polar Pca2_1 HfO₂(001) slab between the (110) faces of two molybdenum electrodes shorted together, 8 cation planes thick, bcc Mo strained to fit the film, abrupt single-domain model, polarization counted from cubic fluorite, with 1 O removed for each outermost cation at its top interface
functional: RPBE on r2SCAN+rVV10 geometries
remark: not checked against measurements; an energy is sensitive to the k-mesh
[E(P↑) − E(P↓)]/A: 0.43 J/m²

wurtzite Al₀.₆₇Sc₀.₃₃N(0001) film sandwiched between Ti-terminated TiN(111) electrodes under short-circuit conditions, 8 cation planes thick, ordered alloy with zigzag chains of the rarer cation, rock-salt TiN strained to fit the film, abrupt single-domain model, with 1 N removed and 1 O added for each outermost cation at its top interface
functional: LDA on r2SCAN+rVV10 geometries
remark: not checked against measurements; the electrode is strained by up to 5.6%
[E(P↑) − E(P↓)]/A: -1.13 J/m²